DFT results

| formula | space group | case | theory | result |
|---|---|---|---|---|
| MoBa2O4 | I4/mmm | - | r²SCAN | mean absorption of a small sphere in water from 700 to 1350 nm 13.4 μm² per μm³; mean absorption of a small sphere in water from 400 to 700 nm 8.2 μm² per μm³ |
| Hf3ScCsO8 | Cm | - | r2SCAN0 | volume 14.3 Å³ per atom |
| Nb4SnBa6O18 | R-3m | - | HSE06 | theoretical band gap 4.77 eV |
| TiSBr | Pmmn | - | r2SCAN+rVV10 | shear modulus 27 GPa; Young's modulus 63 GPa |
| ScHf3N4 | Cmmm | spin-orbit: if heavy | the Boltzmann equation for a metal (on r2SCAN's electron-phonon coupling, with PBEsol's spin-orbit correction) | phonon-limited resistivity at 300 K 15.24 μΩ cm; phonon-limited resistivity at 300 K along the best direction in r2SCAN, with any correction for spin-orbit coupling 14.34 μΩ cm; ratio of the highest to the lowest resistivity by direction in r2SCAN, with any correction for spin-orbit coupling 1.10; mean free path of electrons at 300 K in r2SCAN, with any correction for spin-orbit coupling 6.0 nm; Drude lifetime of the electrons at 300 K in r2SCAN, with any correction for spin-orbit coupling 5.8 fs; resistivity at 300 K of a square wire 8 nm wide in r2SCAN, with any correction for spin-orbit coupling 23.5 μΩ cm |
| ordered ZnTe0.8Se0.2 | P3m1 | - | r2SCAN, static, by perturbation theory | largest static d for like polarisations 59.22 pm/V; powder-averaged static d 25.23 pm/V |
| Ca4FeV3O12 | P-1 | - | r2SCAN+U | volume 10.8 Å³ per atom |
| Ti8Fe4GdCa2NaO24 | Pmm2 | - | derived from displacements and Berry phases for the dielectric response (r2SCAN+U) | mean frequency of the polar vibrations 103 cm⁻¹ |
| HgNi3O8Te2 | R-3m | - | r2SCAN+U | shear modulus 38 GPa; Young's modulus 100 GPa |
| IrMo5B4 (211) surface | P4/m | - | r²SCAN | surface energy 2.64 J/m² |
| Y2KCCl2 | P63/mmc | - | r²SCAN | density 3.81 g/cm³; energy above competing phases 60 meV/atom; cohesive energy 4.79 eV/atom; states at Fermi level 0.29 per eV per atom |
| ordered Ta1.5Nb1.5VIr4Ge4 | P-4 | gap: own, wavelength: 365, period: 100, width: 30, height: 150 | r2SCAN, with independent particles | film's refractive index n at 365 nm 3.69; film's extinction coefficient k at 365 nm 2.43 |